Computed values

Ti₃Ge (No. 82), (210) face by LDA => surface formation energy 2.1 J/m²